- BCuSc(100) surface [Cmcm], d<sub>slab</sub> = 3.4 Å: DFT (r2SCAN) surface energy γ 2.14 J/m²
- Rh<sub>3</sub>W [P6<sub>3</sub>/mmc]: r2SCAN+SOC N(E) within ~0.4 eV of E<sub>F</sub> 0.688 states/eV per atom
- Fe<sub>2</sub>Mg(10-10) surface [P6<sub>3</sub>/mmc], d<sub>slab</sub> = 8.3 Å: DFT (r2SCAN) surface energy γ 1.44 J/m²
- indium niobate [C2/m], substitutional Pb impurity at the In site, 1 out of 6: r2SCAN+rVV10 calculated maximum bandgap in the neighbourhood of the Fermi energy 1.765 eV, calculated highest occupied to lowest unoccupied eigenvalue gap 0.472 eV
- CoNi<sub>3</sub>Si<sub>4</sub>Yb<sub>2</sub> [C222]: AM05 (remark: doubtful: it includes the strain energy of another functional's geometry) ΔH<sub>f</sub> -0.76 eV atom⁻¹
- Al<sub>2</sub>PdPtZr<sub>2</sub> [P-6m2], substitutional Au impurity at the Pd site, 1 out of 6: r2SCAN+SOC N(E) within ~0.4 eV of E<sub>F</sub> 0.613 states/eV per atom
- PS<sub>2</sub>SeZn, 2D form: DFT (PBEsol) ionization potential (IP) 5.77 eV
- SrO [P63/mmc], (10-11) surface, 14.9 Å film: rMS-RPBEl (remark: doubtful: it includes the strain energy of another functional's geometry) surface energy γ 0.88 J/m²
- AgPdSr<sub>2</sub> [P2<sub>1</sub>/m]: DFT (r2SCAN) volume per atom 29.3 Å³/atom
- PbRb<sub>2</sub>S<sub>4</sub>Th [P2/m]: DFT (PBEsol) bulk modulus B 40 GPa
- zirconia [P4<sub>2</sub>/nmc], substitutional Pt impurity at the Zr site, 1 out of 16: AM05 (remark: doubtful: it includes the strain energy of another functional's geometry) energy of substitution 9.95 eV
- LaNiRhSbSn [Cmme], substitutional Ge impurity at the Sb site, 1 out of 6: hybrid DFT (HSE06) (remark: doubtful: it includes the strain energy of another functional's geometry) energy of substitution 0.21 eV